Crystal  Theory  Remark  Reaction energy for separately adsorbed reactants and products [eV]
decomposition of surface-bound CHCHCCHCHC to surface-bound CCHCHCCHC and hydrogen adatom on Ru(10-11)  r2SCAN+rVV10//rev-vdW-DF2  not checked against measurements  -0.61